First-principles data

Cl substituting for Cu at the (211) twin boundary in θ-CuAl2, substituting on the most open Cu site, one solute atom per 0.74 nm²; r²SCAN (remark: not checked against measurements; the solute relaxes over 1 Å off that site); segregation energy relative to a substitutional site in bulk CuAl$_2$ (negative = favorable segregation) -0.16 eV